DFT results

With r²SCAN, we obtain for ScZn2Al [P4/mmm] a ρab (phonon-limited, 300 K) of 15.54 micro-ohm cm, a c-axis electron-phonon resistivity at 300 K of 12.34 micro-ohm cm, a λe-ph of 0.456 and an electron mean free path λ (300 K) of 6.830 nm.